DFT results

Compound & Space group & System & Method & WGP ER (λ = 365 nm) [dB] & Optical transmission through the wire-grid polarizer (WGP) at 365 nm [%] \\
\hline
YSc2O4 & Pm, monoclinic & gap: HSE06, wavelength: 365, period: 100, width: 30, height: 150 & Meep, on r2SCAN & 2.6 & 84 \\
Sr10MnRu4O20 & I4/mmm & - & Meep, on r2SCAN & 6.4 & 81 \\
CuV2O6 (copper metavanadate) & P-1, triclinic & - & Meep, on r2SCAN+U with the gap of HSE06 & 0.5 & 96 \\
La4BiTe7 & P-42m, tetragonal & - & Meep, on r2SCAN+rVV10 & 28.2 & 66 \\
HfTa3C2 & P3m1, trigonal & - & Meep, on r2SCAN & 30.9 & 65 \\
Pt2HfIn & Fm-3m, cubic & - & Meep, on r2SCAN & 28.2 & 66 \\
Ti2C (dititanium carbide) & Fd-3m, cubic & - & Meep, on r2SCAN+rVV10 & 26.7 & 66 \\
Mg3ZnGa3 & C2/m & - & Meep, on r2SCAN & 30.2 & 78 \\
Sc3Se4 & Cmmm, orthorhombic & - & Meep, on r2SCAN & 15.6 & 71 \\
BaCa2Ge4 & Immm & - & Meep, on r2SCAN & 29.7 & 65 \\
Ca2TiRuO6 & P21/c & gap: HSE06, wavelength: 365, period: 100, width: 30, height: 150 & Meep, on r2SCAN & 12.6 & 72 \\
Nd4HgS2 & R-3m, rhombohedral & - & Meep, on r2SCAN & 13.8 & 62 \\
ScOs3B4 & Cmcm, orthorhombic & gap: HSE06, wavelength: 365, period: 100, width: 30, height: 100 & Meep, on r2SCAN & 33.1 & 71 \\
A15 V3Si & Pm-3n & gap: HSE06, wavelength: 365, period: 100, width: 30, height: 150 & Meep, on PBEsol & 35.8 & 69 \\
ScMn2Pd9 & P4/mmm & - & Meep, on r2SCAN & 28.0 & 66 \\
half-Heusler TaRuSb & - & gap: HSE06, wavelength: 365, period: 100, width: 30, height: 50 & Meep, on r2SCAN with the gap of HSE06 & 16.8 & 83 \\
ordered YGe0.25Si0.75 & Pmm2, orthorhombic & - & Meep, on r2SCAN & 32.4 & 65 \\
V3MoO6 & R3 & gap: own, wavelength: 365, period: 100, width: 30, height: 150 & Meep, on r2SCAN+U & 6.8 & 83 \\
SrZn2Sb2 & P-3m1, trigonal & gap: HSE06, wavelength: 365, period: 100, width: 30, height: 200 & Meep, on r2SCAN & 57.7 & 54 \\
Mn6Ni16Si7 & Fm-3m, cubic & - & Meep, on r2SCAN & 25.2 & 66 \\
GdBi (gadolinium bismuthide) & P4/mmm, tetragonal & - & Meep, on r2SCAN & 30.0 & 65 \\
Sc6FeTe2 & P-62m, hexagonal & - & Meep, on r2SCAN & 22.1 & 65 \\
CuPdO2 & Pmna, orthorhombic & - & Meep, on r2SCAN with the gap of HSE06 & 18.8 & 71 \\
TbScGe & I4/mmm, tetragonal & - & Meep, on r2SCAN & 21.6 & 65 \\
SiTe2 & R-3m & - & Meep, on r2SCAN & 33.2 & 63 \\
PdSiS3 & C2/m, monoclinic & - & Meep, on r2SCAN with the gap of HSE06 & 8.9 & 83 \\
Ag2GeTeS2 & Imm2 & - & Meep, on r2SCAN with the gap of HSE06 & 10.5 & 79 \\
Na3MoO4 & Pmn21, orthorhombic & - & Meep, on r2SCAN+U with the gap of HSE06 & 0.8 & 92 \\
CuZn5 & P-62m, hexagonal & - & Meep, on r2SCAN+rVV10 & 32.5 & 79 \\
YScO2 & R-3m & - & Meep, on r2SCAN & 6.2 & 68 \\
Fe2Ga3 & P-3m1, trigonal & - & Meep, on r2SCAN & 30.3 & 65 \\
HfS5 & Cmcm, orthorhombic & - & Meep, on r2SCAN & 15.4 & 65 \\